At the r2SCAN level, Bi4 Ga1 Pd15 (space group P4/mmm) shows a CIELAB lightness of 85, an a* value of 1, a CIELAB yellow-blue coordinate b* of 1 and a chroma in the CIE L*a*b* colour space of 1.

At the r2SCAN level, Y1 Zn3 (space group Cmcm) shows a CIELAB lightness of 83, an a* value of 0.00, a CIELAB yellow-blue coordinate b* of 7 and a chroma in the CIE L*a*b* colour space of 7.

According to r2SCAN, Cd2 Sm1 (space group P6/mmm) has a CIELAB lightness of 74, an a* value of 6, a CIELAB yellow-blue coordinate b* of 3 and a chroma in the CIE L*a*b* colour space of 7.

According to r2SCAN, Mg1 Rh1 Sb1 (space group F-43m) has a CIELAB lightness of 74, an a* value of -1, a CIELAB yellow-blue coordinate b* of -5 and a chroma in the CIE L*a*b* colour space of 5.

At the r2SCAN level, Ca1 Cu1 In2 (space group Cmcm) shows a CIELAB lightness of 82, an a* value of -3, a CIELAB yellow-blue coordinate b* of 0.00 and a chroma in the CIE L*a*b* colour space of 3.

According to r2SCAN, Ag1 La2 Zn6 (space group Fm-3m) has a CIELAB lightness of 86, an a* value of -1, a CIELAB yellow-blue coordinate b* of 9 and a chroma in the CIE L*a*b* colour space of 9.

According to r2SCAN, Mo4 Zr3 (space group I4/mmm) has a CIELAB lightness of 82, an a* value of 0.00, a CIELAB yellow-blue coordinate b* of 2 and a chroma in the CIE L*a*b* colour space of 2.

According to r2SCAN, Sn3 Ti5 (space group P6_3/mcm) has a CIELAB lightness of 76, an a* value of 0.00, a CIELAB yellow-blue coordinate b* of 10 and a chroma in the CIE L*a*b* colour space of 10.